Calculated properties

Al$_{2}$O$_{3}$ (amorphous, bare surface), Zr atom (in Cl3Zr; bonded to 3 Cl, and to 2 O of the surface) of reacted ZrCl4 (split into Cl3Zr (on Al and O) and Cl (on Al)), adsorption density 0.90 nm⁻²
functional: PBEsol ΔSCF on r2SCAN+rVV10 geometries
remark: its lab check passed, but had no case like this; one small patch, and a learned potential made the glass; its calibration, in a metal, may not carry over; other products may be lower; less sure for a transition metal in a compound
Zr 3d5/2 binding energy (referenced to the vacuum level of the adsorbate-free surface, calibrated to one measured line): 188.26 eV

surface-hydroxylated m-ZrO$_{2}$(-111) (4.5 OH_br/nm²), surface Zr atom (bonded to 6 O, and to N of the adsorbate; 1.3 Å below the adsorbate-free surface's top heavy atom) beside intact adsorbed BuNH2, adsorption density 0.75 nm⁻²
functional: HSE06 ΔSCF on r2SCAN+rVV10 geometries
remark: its lab check passed, but had no case like this; its calibration, in a metal, may not carry over; a bond of the surface opens; less sure for a transition metal in a compound
Zr 3d5/2 binding energy (referenced to the vacuum level of the adsorbate-free surface, calibrated to one measured line): 186.34 eV

bare Ir(111) surface, Zr atom (bonded to 4 N, and to 2 Ir of the surface) of intact adsorbed Zr(NEtMe)4, adsorption density 0.63 nm⁻²
functional: PBEsol ΔSCF on r2SCAN+rVV10 geometries
remark: its lab check passed, but had no case like this; its calibration, in a metal, may not carry over; less sure for a transition metal in a compound
Zr 3d5/2 binding energy (referenced to the Fermi level, calibrated to one measured line): 179.91 eV

hydroxylated hexagonal La$_{2}$O$_{3}$(0001) surface at a coverage of 10.0 OH nm⁻², Zr atom (in C6H18N3Zr; bonded to 3 N, and to 3 O of the surface) of the adsorbed product of the step O-H* + Zr(NMe2)4 → O-Zr(NMe2)3* + HNMe2, adsorption density 0.83 nm⁻²
functional: r2SCAN ΔSCF on r2SCAN+rVV10 geometries
remark: its lab check passed, but had no case like this; one of several forms of this termination; the surface is metastable, as it has a lower form; its calibration, in a metal, may not carry over; the product may have lower forms; a little less sure, as it converged slowly; less sure for a transition metal in a compound
Zr 3d5/2 binding energy (referenced to the vacuum level of the adsorbate-free surface, calibrated to one measured line): 183.95 eV

(101) face of alpha-cristobalite SiO$_{2}$ carrying 4.9 hydroxyls per square nanometre as single silanols, Zr atom (in C6H18N3Zr; bonded to 3 N, and to 2 O of the surface) of the adsorbed product of the step O-Zr(NEtMe)3* + NH3 → O-Zr(NH2)(NEtMe)2* + HNEtMe (earlier: Zr(NEtMe)4 binds at O-H and loses NEtMe as HNEtMe), adsorption density 0.61 nm⁻²
functional: r2SCAN ΔSCF on r2SCAN+rVV10 geometries
remark: its lab check passed, but had no case like this; its calibration, in a metal, may not carry over; the product may have lower forms; less sure for a transition metal in a compound
Zr 3d5/2 binding energy (referenced to the vacuum level of the adsorbate-free surface, calibrated to one measured line): 186.20 eV

clean monoclinic HfO$_{2}$(-111) slab, Zr atom (bonded to 3 N and 5 C, and to 2 O of the surface) of intact adsorbed ZrCp(NMe2)3, adsorption density 0.76 nm⁻²
functional: PBEsol ΔSCF on r2SCAN+rVV10 geometries
remark: its lab check passed, but had no case like this; its calibration, in a metal, may not carry over; less sure for a transition metal in a compound
Zr 3d5/2 binding energy (referenced to the vacuum level of the adsorbate-free surface, calibrated to one measured line): 185.92 eV

clean MgO(100), Zr atom (bonded to 4 N, and to O of the surface) of intact adsorbed Zr(NMe2)4, adsorption density 0.71 nm⁻²
functional: r2SCAN ΔSCF on r2SCAN+rVV10 geometries
remark: its lab check passed, but had no case like this; its calibration, in a metal, may not carry over; less sure for a transition metal in a compound
Zr 3d5/2 binding energy (referenced to the vacuum level of the adsorbate-free surface, calibrated to one measured line): 185.10 eV